reactant complex of the gas-phase protolysis ScCp2Cl + HCOOH → Sc(HCOO)Cp2 + HCl, multiplicity: singlet by ωB97X-D3(BJ) → length of the Sc–Cl bond that is cleaved in the reaction 2.48 Å, MBO(Sc–Cl) for the bond broken during the reaction 0.76, length of the H–O bond that is cleaved in the reaction 1.02 Å, MBO(H–O) for the bond broken during the reaction 0.81, Sc-O bond distance (bond that forms during the reaction) 2.22 Å, bond order (Mayer) of the Sc–O bond formed on going from reactants to products 0.32
encounter complex in the gas-phase protolytic reaction of Sc(OH)2Cl with H2O yielding Sc(OH)3 and HCl, multiplicity: singlet by ωB97X-D3(BJ) → length of the Sc–Cl bond that is cleaved in the reaction 2.37 Å, MBO(Sc–Cl) for the bond broken during the reaction 0.86, length of the H–O bond that is cleaved in the reaction 0.97 Å, MBO(H–O) for the bond broken during the reaction 0.94, Sc-O bond distance (bond that forms during the reaction) 2.24 Å, bond order (Mayer) of the Sc–O bond formed on going from reactants to products 0.34